Task: estimate the r2SCAN result for a Sb atom occupying a P lattice site (SbP) (4-fold site) in Eu3Cu2Zn2P4 (space group P-3m1, #164) (site fraction 1/12).
Answer: D(E) averaged from about 0.4 eV below to about 0.4 eV above E_F 1.444 states/eV per atom, spin polarization near the Fermi level 97.88 %, cell spin magnetic moment 63 Bohr magnetons and largest on-site spin moment 6.861 Bohr magnetons

Q: What does WC give for the (110) surface of TiMoN (space group I41md) (7.4 Å film)?
A: The γ_surf is 3.10 J/m².

Q: What does r2SCANh give for a neutral O vacancy (VO) (next to 2 Ga) in BiGaO3 (space group P21/c, #14) (40-atom supercell)?
A: The calculated largest E_g near the Fermi energy is 2.923 eV and the calculated energy gap between occupied and unoccupied states is 2.923 eV.

Task: estimate the HSE06 result for a neutral interstitial B atom (B_{i}) in NbCo5 (space group F-43m, #216) (24-atom supercell).
Answer: D(E) averaged from about 0.4 eV below to about 0.4 eV above E_F 0.380 states/eV per atom, spin polarization near the Fermi level -7.95 %, cell spin magnetic moment 32.95 Bohr magnetons and largest on-site spin moment 2.048 Bohr magnetons

Q: What does MACE-MPA-0 (machine-learned potential) give for a Ge atom occupying a Sb lattice site (GeSb) in Zr5Ga2Sb (space group Fmmm, #69) (site fraction 1/4)?
A: The energy of substitution is 0.18 eV.

Q: What does MS-PBEl give for the LaPtAl(001) surface (space group Pnma, #62) (15.6-Å-thick slab)?
A: The E_vac − E_F is 2.60 eV.

Q: What does SG4 give for Ba2Sr2P2O (space group I4/mmm, #139)?
A: The directionally averaged hole effective mass (harmonic mean) is 0.280 m₀.

Task: estimate the PBEsol result for the TiRuRhZn(110) surface (space group P4mm, #99) (6.5-Å-thick slab).
Answer: E_vac − E_F 4.77 eV

Task: estimate the PBEsol+U result for the InMnVF6(11-20) surface (space group P312, #149) (8.2-Å-thick slab) (remark: doubtful: it includes the strain energy of another functional's geometry).
Answer: γ_surf 0.38 J/m²

Task: estimate the LDA result for Pt6Ir4AlCo (space group Amm2, #38) (remark: not the ground state).
Answer: calculated E_gap 0.00 eV

Q: What does MS0 give for neutral antisite Te on the Cr sublattice (TeCr) in SnCr2Te4 (space group I41/amd, #141) (28-site supercell, all Δμ = 0 relative to the elemental phases) (remark: doubtful: it includes the strain energy of another functional's geometry)?
A: The E_form is 1.59 eV.

Task: estimate the PET-OMat-S (machine-learned potential) result for a neutral Al vacancy (VAl) in GaAlBN3 (space group Cc, #9) (36-site supercell, all Δμ = 0 relative to the elemental phases).
Answer: E_form 7.88 eV